DFT results

With r2SCAN, we obtain for MgSi3P2 [I-4m2, #119] an E_form of -0.27 eV/atom.
Calculations on indium monobismuthide [P4/mmm, #123] with r2SCAN yield a B0 of 43 GPa.
With Boltzmann equation in r2SCAN+rVV10, we obtain for chalcopyrite MgSnAs2 (temperature: 300) a direction-averaged lattice thermal conductivity κL at room temperature from dispersion-corrected r2SCAN of 13.1 W/m-K, a smallest principal value of the lattice thermal conductivity tensor at room temperature from the Boltzmann transport equation with r²SCAN of 12.89 W/m-K, a ratio of largest to smallest principal lattice thermal conductivity at room temperature from the phonon Boltzmann equation at the r²SCAN level of 1.05, an average phonon linewidth-to-frequency ratio at room temperature from the Boltzmann transport equation with r2SCAN of 0.77 % and a proportion of κL due to wave-like phonon tunnelling at room temperature (Boltzmann equation, r2SCAN) of 0.93 %.
With HSE06, we obtain for ZnSnO2 [P2_1/c, #14] a calculated VBM–CBM gap of 3.27 eV.